First-principles data

When monoclinic ordered Sn₀.₅Si₀.₅O₂ [C2/m] is calculated with MACE-MPA-0 (machine-learned potential), the lowest zone-center optical phonon frequency (negative if imaginary) is -92.06 cm⁻¹.
When rock-salt FRb (ε_biax = -2% in the (110) plane) is calculated with GGA-PBE, the lowest zone-center optical phonon frequency (negative if imaginary) is 130.9 cm⁻¹.
We ran PET-OMat-S (machine-learned potential) on rhombohedral Cl₁₂Cs₄HfTi [R3̄m] and found that its lowest zone-center optical phonon frequency (negative if imaginary) is 19.70 cm⁻¹.
We ran GGA-PBE on hexagonal close-packed Sr and found that its lowest zone-center optical phonon frequency (negative if imaginary) is 41.20 cm⁻¹.
We ran GGA-PBE on GaAl4P5 [I-4m2] and found that its lowest zone-center optical phonon frequency (negative if imaginary) is 87.22 cm⁻¹, its ε∞ (isotropic average) is 8.609 and its orientationally averaged refractive index in the long-wavelength limit is 2.934.
When trigonal ordered In₀.₅Ga₀.₅P [P3m1] (using the InGaAs₂ cell parameters) is calculated with MACE-MPA-0 (machine-learned potential), the lowest zone-center optical phonon frequency (negative if imaginary) is 72.54 cm⁻¹.
When hexagonal ordered In₀.₅Ga₀.₅Se [P6₃mc] is calculated with PBE+D3(BJ), the lowest zone-center optical phonon frequency (negative if imaginary) is 18.18 cm⁻¹.
We ran GGA-PBEsol on β-AuTi₃ [Pm3̄n] (+1.6% biaxial strain parallel to (001), zero out-of-plane strain) and found that its lowest zone-center optical phonon frequency (negative if imaginary) is 101.7 cm⁻¹.
When BaSrRu2O6 [Amm2] is calculated with SevenNet-l3i5 (machine-learned potential), the lowest zone-center optical phonon frequency (negative if imaginary) is 87.49 cm⁻¹.
We ran PET-MAD-S 1.6+D3(BJ) (machine-learned potential) on rhombohedral BiSSbTe₂ [R3m] and found that its lowest zone-center optical phonon frequency (negative if imaginary) is 46.59 cm⁻¹.
When orthorhombic O₆PbSrZr₂ [Pmm2] is calculated with MACE-MPA-0 (machine-learned potential), the lowest zone-center optical phonon frequency (negative if imaginary) is 50.29 cm⁻¹.
When trigonal AsCd₂Cl [P3m1] (uniaxially strained by -1% along [0001]) is calculated with GGA-PBEsol, the lowest zone-center optical phonon frequency (negative if imaginary) is 29.98 cm⁻¹.
We ran optB86b-vdW on fluorite-type CoSi₂ [Fm3̄m] and found that its lowest zone-center optical phonon frequency (negative if imaginary) is 329.1 cm⁻¹.
When AgCu2Sn [F-43m] is calculated with GGA-PBEsol, the lowest zone-center optical phonon frequency (negative if imaginary) is 105.1 cm⁻¹.
When hexagonal SeZn [P6₃mc] (using the ZnS cell parameters) is calculated with PET-OMAD-S (machine-learned potential), the lowest zone-center optical phonon frequency (negative if imaginary) is 29.11 cm⁻¹.
We ran PBE+D3(BJ) on trigonal HfSSe [P3m1] (ε_biax = +1.5% in the (0001) plane) and found that its lowest zone-center optical phonon frequency (negative if imaginary) is 110.6 cm⁻¹.
We ran MACE-MPA-0 (machine-learned potential) on tetragonal As₂Mg₄Te [P4/mmm] and found that its lowest zone-center optical phonon frequency (negative if imaginary) is -30.43 cm⁻¹.
We ran LDA on rhombohedral PbSeSnTe [R3m] and found that its lowest zone-center optical phonon frequency (negative if imaginary) is 27.22 cm⁻¹.
When trigonal AlIn₂N₃ [P3̄m1] is calculated with GGA-PBE, the lowest zone-center optical phonon frequency (negative if imaginary) is 107.7 cm⁻¹.
We ran CHGNet 0.3.0 (machine-learned potential) on tetragonal ordered Sc₀.₈Al₀.₂N [I4/mmm] (under an applied pressure of 7.5 GPa) and found that its lowest zone-center optical phonon frequency (negative if imaginary) is -149.3 cm⁻¹.
When hexagonal C₂HfSi [P6₃mc] is calculated with MACE-MPA-0 (machine-learned potential) (remark: doubtful: it relaxed to a cell whose proportions differ from the given one's by over 8%), the lowest zone-center optical phonon frequency (negative if imaginary) is 57.82 cm⁻¹.
We ran PET-OMat-S (machine-learned potential) on trigonal GaInNSb [P3m1] and found that its lowest zone-center optical phonon frequency (negative if imaginary) is 17.16 cm⁻¹.
When rhombohedral InSbSe₂Te [R3m] (ε_biax = -1% in the (0001) plane) is calculated with MACE-MPA-0+D3(BJ) (machine-learned potential), the lowest zone-center optical phonon frequency (negative if imaginary) is 43.93 cm⁻¹.
We ran PET-MAD-S 1.6 (machine-learned potential) on trigonal AlGa₃In₂N₆ [P3m1] and found that its lowest zone-center optical phonon frequency (negative if imaginary) is 56.69 cm⁻¹.